When tris(methylcyclopentadienyl)yttrium adsorbed on clean TiN(100) (surface cell area 1.16 nm²) is calculated with r²SCAN+rVV10 (remark: not checked against measurements), the molecular ΔE_ads (negative for binding) is -1.13 eV.
When (cyclopentadienyl)tris(dimethylamido)zirconium adsorbed on a full inhibitor layer of (dimethylamino)trimethylsilane (bound by SiMe3(NMe2) + H* → SiC3H9* + C2H7N; 2.5 per nm²) on amorphous HfO2 surface with an OH density of 6.7 nm⁻² (surface cell area 1.19 nm²) is calculated with r²SCAN+rVV10 (remark: one patch of a glass that a learned potential made), the smallest adsorbate–inhibitor H–H separation is 2.07 Å, the vertical distance of the precursor's Zr above the undisturbed layer's highest heavy atom is 1.0 Å and the q_Bader of the adsorbed molecule is 0.01 e.
When the reaction TiBr4 → TiBr3* + Br* at a full inhibitor layer of butanethiol (bound by BuSH → C4H9S* + ½ H2; 6.1 per nm²) on clean Cu(111) surface (1.48 nm² supercell, gas pressure 10 Pa) is calculated with transition-state theory on r²SCAN+rVV10 (remark: not checked against measurements; a product has no bond to the surface, and might desorb; an inhibitor lifts off the surface, over an unknown barrier; from a constrained structure, not a true saddle; includes a rearrangement of the surface; the inhibitors move aside, over an unknown barrier; the top may be a constrained point on the way into the layer; with estimated vibrations), the decadic logarithm of the reverse reaction rate constant, k in s⁻¹, at 400 °C is -2.9.
When the reaction Ru(EtCp)2 → RuC14H17* + H* (Ru(EtCp)2 = bis(ethylcyclopentadienyl)ruthenium) at a full inhibitor layer of aniline (bound by aniline → C6H6N* + H*; 1.4 per nm²), less one molecule per cell, on dried amorphous SiO2, with strained, exposed Si and 1.4 free OH per nm² (1.45 nm² cell) is calculated with HSE06-D3(BJ)//r²SCAN+rVV10 (remark: not checked against measurements; an unconfirmed saddle; crowded by its periodic images; one patch of a glass that a learned potential made; the slab has a lower form), the activation barrier from the adsorbed state is 0.80 eV.
When the reaction [C4H9S]* + MoOF4 → F* + [C4H9S]MoOF3* at a full inhibitor layer of butanethiol (bound by BuSH → C4H9S* + ½ H2; 6.1 per nm²) on clean W(110) surface (1.48 nm² supercell, gas pressure 10 Pa) is calculated with transition-state theory on optB88-vdW//r²SCAN+rVV10 (remark: not checked against measurements; from a constrained structure, not a true saddle; the adsorbed precursor is ionized, so this holds only at about one per cell; the separated products may be too high; the top may be a constrained point on the way into the layer; with estimated vibrations), the log10 of the net turnover frequency in s⁻¹ at 250 °C, neglecting competing reactions is -11.1, the log10 of the net turnover frequency in s⁻¹ at 400 °C, neglecting competing reactions is -8.9 and the log10 of the net turnover frequency in s⁻¹ at 550 °C, neglecting competing reactions is -8.3.
When the reaction C3H9Si* → CH3* + C2H6Si* at a full inhibitor layer of (dimethylamino)trimethylsilane (bound by SiMe3(NMe2) → SiC3H9* + C2H6N*; 1.1 per nm²) on 0.25 ML O(hcp)/Ru(0001) in the (2×2) phase (surface cell area 1.76 nm²) is calculated with r²SCAN+rVV10, the dTS(Si–C) of the bond cleaved in the reaction is 2.03 Å, the lower bound on the imaginary frequency of the transition state is 162 cm^-1 and the ZPE correction to Ea is -0.06 eV.